| formula | symmetry | case | method | energy relative to the unstrained cell [meV/atom] | uniaxial stress, positive in tension [GPa] |
|---|---|---|---|---|---|
| Ir2Pt2GeSi3 | Pm | uniaxially strained by +3% along [100] | PET-OMAD-S (machine-learned potential) | 9.719 | 6.623 |